Calculated properties

| Formula | Space group | Case | Theory | Remark | Surface energy [J/m²] |
|---|---|---|---|---|---|
| Zr₃Te | I4̄ | (121) surface | DFT-r2SCAN | - | 1.36 |
| Sc₄HfSiO₄(AsO₄)₄ | I4₁/a | (310) surface | DFT-r2SCAN | - | 1.02 |
| LiRuAl2 | Fm-3m | (111) surface | DFT-PBEsol | - | 1.44 |
| scheelite-type YVO4 | I41/a | (213) surface | r2SCAN+U | - | 1.07 |
| Mn₄RuSiB₂ | I4/mcm | (114) surface | DFT-r2SCAN | - | 2.28 |
| SrLaSnSbO7 | Imma | (112) surface | DFT-r2SCAN | - | 1.45 |
| NiB₄ | R3̄m | (101̄1) surface, no spin | DFT-r2SCAN | - | 2.17 |
| Ba₂PtZn | R3m | (0001) surface | r2SCAN+rVV10 | - | 0.29 |
| La₃Lu₂Al₃O₁₂ | Ia3̄d | (110) surface | DFT-r2SCAN | perhaps lowered by a distortion | 2.15 |
| Na₁₄Cd₃Sb₄O₂₀ | P1 | (11̄0) surface | DFT-r2SCAN | may be polar | 0.76 |
| TbCuAuAs₂ | P3m1 | (011̄3) surface | DFT-r2SCAN | - | 0.55 |
| PbSnP₄N₈ | Pc | (011) surface | r2SCAN+rVV10 | - | 1.23 |
| LiCuZnTe2 | P3m1 | (10-13) surface | DFT-r2SCAN | - | 0.22 |
| BiCuSe₂ | P3̄m1 | (0001) surface | r2SCAN+rVV10 | - | 0.15 |
| spinel Sn₂GeN₄ | - | (311) surface | r2SCAN+rVV10 | - | 1.91 |
| Rh₆RuTe₈ | P3̄m1 | (101̄0) surface | r2SCAN+rVV10 | - | 0.76 |
| HfGeTe | P4/nmm | (001) surface | DFT-PBEsol | - | 0.27 |
| B₁₄As₃P₁₁ | C2 | (312̄) surface | r2SCAN+rVV10 | - | 2.18 |
| La₇ScTi₈Sb₈O₄₈ | P312 | (0001) surface | DFT-r2SCAN | - | 1.19 |
| La2SnO5 | Pnma | (110) surface | DFT-r2SCAN | - | 0.90 |
| TiIr4Ga3 | Im-3m | (110) surface | DFT-r2SCAN | - | 1.30 |
| CsCaPO₄ | I4̄ | (112) surface | DFT-r2SCAN | - | 0.52 |
| Ni₅Ge₃ | C2/c | (111) surface, no spin | DFT-r2SCAN | - | 1.61 |
| YRhGeO₅ | Pbam | (010) surface | DFT-r2SCAN | may be polar | 1.66 |
| Mo₄N₃ | Imm2 | (110) surface | r2SCAN+rVV10 | - | 2.90 |
| Ti₆Ru₆OsAl | C2/m | (533̄) surface | DFT-r2SCAN | - | 3.04 |
| Ta2Ir2GaSb | I-42d | (112) surface | r2SCAN+rVV10 | may be polar | 2.30 |
| Li₂AgAs | Cmcm | (100) surface | r2SCAN+rVV10 | - | 0.62 |
| RbMnZnAs2 | Pnma | (101) surface | DFT-r2SCAN | - | 0.36 |
| Cs₃Bi₅O₉ | P31m | (101̄0) surface | r2SCAN+rVV10 | - | 0.40 |
| Ca3SnO | P63/mmc | (30-31) surface | DFT-r2SCAN | perhaps lowered by a distortion | 0.95 |
| RbAcSiO₄ | Pnma | (001) surface | DFT-r2SCAN | - | 0.85 |